Simulation summary

beta-Li3TaO4, point defect Re_Ta, 1 out of 4 | SevenNet-0 (machine-learned potential) | substitution energy: 5.50 eV